Simulation summary

Task: estimate the DFT (LDA) result for AsS [No. 186] (remark: doubtful: it includes the strain energy of another functional's geometry).
Answer: energy per atom referenced to the C2/c structure 431.1 meV per atom